First-principles data

[PET-OMat-S (machine-learned potential)] cadmium mercury zinc sulfide (Cd₂Hg₂ZnS₅) (Imm2, #44): min. optical phonon freq. at Γ (imag. as negative) = 23.23 1/cm, mean phonon thermal conductivity κ_ph at a temperature of 300 K = 1.610 W/(m·K), direction-averaged lattice contribution to the thermal conductivity at 300 K with every element isotopically pure = 1.630 W/(m·K)
[HSE06] Cs₄SSe (P4/mmm, #123) (remark: doubtful): hole effective mass (harmonic mean over directions) = 2.140 m_0